Calculated properties

With DD-PBE0 on HSE06 geometries, we obtain for Sc replacing Ge (ScGe) in tetragonal germanium dioxide (charge 0, spin 1/2, about Cs symmetry, nucleus: Ge with 6 O at 1.81 to 1.95 Å, 1.95 Å from the atom with the most spin) a nuclear quadrupole coupling constant CQ of ⁷³Ge of 25.4 MHz and a Voronoi atomic spin population ρ of -0.008 electrons.